Computed values

We ran HSE06 on r2SCAN+rVV10 geometries on orthorhombic antipolar ZrO2 (space group No. 61, Pbca) containing gadolinium on 12.5% of its cation sites and charge-balancing oxygen vacancies on 3.12% of its O sites (Zr28Gd4O62 SQS supercell, one configuration, matched to the polar phase's (001) plane at 0% biaxial strain, own lowest-energy orientation) (remark: not checked against measurements; a more distorted form of the stress-free polar phase is lower; 4f levels left out) and found that its ΔE_HOMO relative to the polar Pca2_1 film, aligned at the anions is -0.06 eV and its E_CBM − E_CBM(polar Pca21 film), aligned at the anions is 0.12 eV. When ZrO2, polar orthorhombic phase (Pca21) (polar-phase (101) in-plane lattice, ε∥ = +2%, this phase in its lowest-energy epitaxial orientation) is calculated with HSE06 on r2SCAN+rVV10 geometries (remark: not checked against measurements), the ΔE_HOMO relative to the polar Pca2_1 film, aligned at the anions is 0.00 eV and the E_CBM − E_CBM(polar Pca21 film), aligned at the anions is 0.00 eV.